Calculated properties

Ag2CoTi2S6 (C2/m)
functional: r2SCAN shifted to the HSE06 gap
refractive index at long wavelengths: 3.05
electronic permittivity: 9.32
refractive index at 589 nm: 3.57
birefringence at long wavelengths: 0.444
birefringence at 589 nm: 1.177
onset of direct absorption at 1 per μm: 1.57 eV

NbPt4Be3 (P4/mmm)
functional: r2SCAN meta-GGA
unscreened plasma energy of free electrons: 5.62 eV
least unscreened plasma energy over polarisations: 4.97 eV
lowest plasmon: 23.98 eV
plasmonic quality −ε1/ε2 at 633 nm: 0.10
sunlight absorbed by an opaque piece: 40 %
daylight through a 10 nm film: 21 %